Calculated properties

At the transition-state theory on optB88-vdW//r²SCAN+rVV10 level, the reaction O-[C3H9Si]* + HfCl4 → O-HfCl3* + [C3H9Si]Cl at a full inhibitor layer of (dimethylamino)trimethylsilane (bound by SiMe3(NMe2) + H* → SiC3H9* + C2H7N; 3.0 per nm²), less one molecule per cell, on hydroxylated monoclinic ZrO2(-111) facet bearing 4.5 bridging OH groups per square nanometer (1.33 nm² surface unit cell, gas-phase pressure of 10 Pa) (remark: not checked against measurements; with estimated vibrations) shows a log10 of the site-normalised net rate (s⁻¹) at 150 °C, parallel reactions not considered of -1.7, a log10 of the site-normalised net rate (s⁻¹) at 250 °C, parallel reactions not considered of 1.1 and a log10 of the site-normalised net rate (s⁻¹) at 350 °C, parallel reactions not considered of 3.0.
At the transition-state theory on rev-vdW-DF2//r²SCAN+rVV10 level, the reaction O-H* + MoOCl4 → O-MoOCl3* + HCl at a full inhibitor layer of trimethoxy(propyl)silane (bound by Si(nPr)(OMe)3 + H* → SiC5H13O2* + CH4O; 2.8 per nm²), less one molecule per cell, on amorphous SiO2 with 4.1 OH per nm² (1.45 nm² cell, gas at 10 Pa) (remark: not checked against measurements; one patch of a glass that a learned potential made; the slab has a lower form; with estimated vibrations) shows a log10 of the site-normalised net rate (s⁻¹) at 250 °C, parallel reactions not considered of -0.2, a log10 of the site-normalised net rate (s⁻¹) at 400 °C, parallel reactions not considered of -0.3 and a log10 of the site-normalised net rate (s⁻¹) at 550 °C, parallel reactions not considered of -0.4.
According to transition-state theory on ωB97M-V//r²SCAN+rVV10, the reaction O-H* + Hf(NMe2)4 → O-Hf(NMe2)3* + HNMe2 (Hf(NMe2)4 = tetrakis(dimethylamido)hafnium) at a full inhibitor layer of acetic acid (bound by AcOH + OH* → C2H3O2* + H2O; 5.4 per nm²), less one molecule per cell, on amorphous Al2O3 film surface with an areal OH density of 7.2/nm² (1.11 nm² surface unit cell, gas-phase pressure of 10 Pa) (remark: not checked against measurements; from a constrained structure, not a true saddle; one patch of a glass that a learned potential made; the reference layer relaxed to a lower form; the slab has a lower form; with estimated vibrations) has a log10 of the site-normalised net rate (s⁻¹) at 150 °C, parallel reactions not considered of -17.3, a log10 of the site-normalised net rate (s⁻¹) at 250 °C, parallel reactions not considered of -15.1 and a log10 of the site-normalised net rate (s⁻¹) at 350 °C, parallel reactions not considered of -13.6.
At the transition-state theory on ωB97M-V//r²SCAN+rVV10 level, the reaction O-H* + HfCp2Cl2 → O-Hf(C5H5)Cl2* + CpH (HfCp2Cl2 = dichlorobis(cyclopentadienyl)hafnium) at a full inhibitor layer of butanethiol (bound by BuSH + OH* → C4H9S* + H2O; 3.3 per nm²) on amorphous HfO2 film surface with an areal OH density of 6.7/nm² (1.19 nm² surface unit cell, gas-phase pressure of 10 Pa) (remark: not checked against measurements; a surface atom is drawn up, over an unknown barrier; from a constrained structure, not a true saddle; one patch of a glass that a learned potential made; with estimated vibrations) shows a log10 of the site-normalised net rate (s⁻¹) at 150 °C, parallel reactions not considered of -21.3, a log10 of the site-normalised net rate (s⁻¹) at 250 °C, parallel reactions not considered of -17.6 and a log10 of the site-normalised net rate (s⁻¹) at 350 °C, parallel reactions not considered of -15.2.
At the transition-state theory on HSE06-D3(BJ)//r²SCAN+rVV10 level, the reaction N-H* + Ru(cymene)(chd) → N-Ru(cymene)(chd·H)* (Ru(cymene)(chd) = (1,3-cyclohexadiene)(p-cymene)ruthenium) at a full inhibitor layer of acetylacetone (enol) (bound by Hacac + NH2* → C5H7O2* + NH3; 3.4 per nm²), less one molecule per cell, on amorphous Si3N4 with surface densities of 4.3 NH2 and 4.3 NH per nm² (1.16 nm² surface unit cell, gas-phase pressure of 10 Pa) (remark: not checked against measurements; a by-product's leaving isn't counted; a higher saddle may lie on the way; a spectator ligand has slipped on or left its metal; crowded by its periodic images; from a constrained structure, not a true saddle; its edge-sharing tetrahedra may be unusually reactive; one patch of a glass that a learned potential made; other bonds change too; the slab has a lower form; with estimated vibrations) shows a log10 of the site-normalised net rate (s⁻¹) at 150 °C, parallel reactions not considered of -49.5, a log10 of the site-normalised net rate (s⁻¹) at 250 °C, parallel reactions not considered of -40.2 and a log10 of the site-normalised net rate (s⁻¹) at 350 °C, parallel reactions not considered of -33.8.
At the transition-state theory on r²SCAN+rVV10 level, the reaction Mo(NMe2)4 → C8H23MoN4* + H* (by C-H scission; Mo(NMe2)4 = tetrakis(dimethylamido)molybdenum) at a full inhibitor layer of butanethiol (bound by BuSH → C4H9* + S* + ½ H2; 2.7 per nm²), less one molecule per cell, on bare W(110) (1.48 nm² cell, gas at 10 Pa) (remark: not checked against measurements; an unconfirmed saddle; assumes that the H is carried off; with estimated vibrations) shows a log10 of the site-normalised net rate (s⁻¹) at 150 °C, parallel reactions not considered of -0.1, a log10 of the site-normalised net rate (s⁻¹) at 250 °C, parallel reactions not considered of -1.2 and a log10 of the site-normalised net rate (s⁻¹) at 350 °C, parallel reactions not considered of -2.0.
At the transition-state theory on rev-vdW-DF2//r²SCAN+rVV10 level, the reaction CoCp(CO)2 → Co(C5H5)(CO)* + CO* (CoCp(CO)2 = dicarbonyl(cyclopentadienyl)cobalt) at a full inhibitor layer of bis(dimethylamino)dimethylsilane (bound by SiMe2(NMe2)2 → SiC6H17N2* + ½ H2; 1.9 per nm²), less one molecule per cell, on bare Ru(0001) surface (1.57 nm² surface unit cell, gas-phase pressure of 10 Pa) (remark: not checked against measurements; from a constrained structure, not a true saddle; the product can fall back, so it assumes a further step that takes 1 s; with estimated vibrations) shows a log10 of the site-normalised net rate (s⁻¹) at 150 °C, parallel reactions not considered of 4.2, a log10 of the site-normalised net rate (s⁻¹) at 250 °C, parallel reactions not considered of 3.9 and a log10 of the site-normalised net rate (s⁻¹) at 350 °C, parallel reactions not considered of 3.5.
At the transition-state theory on optB88-vdW//r²SCAN+rVV10 level, the reaction Ru(tmm)(CO)3 → C7H5O3Ru* + H* (by C-H scission; Ru(tmm)(CO)3 = tricarbonyl(trimethylenemethane)ruthenium) at a full inhibitor layer of butylphosphonic acid (bound by BuPO3H2 → PC4H10O3* + ½ H2; 5.9 per nm²) on bare Mo(110) surface (1.54 nm² surface unit cell, gas-phase pressure of 10 Pa) (remark: not checked against measurements; from a constrained structure, not a true saddle; the final products' energy is unknown; with estimated vibrations) shows a log10 of the site-normalised net rate (s⁻¹) at 150 °C, parallel reactions not considered of -120.4, a log10 of the site-normalised net rate (s⁻¹) at 250 °C, parallel reactions not considered of -98.0 and a log10 of the site-normalised net rate (s⁻¹) at 350 °C, parallel reactions not considered of -82.7.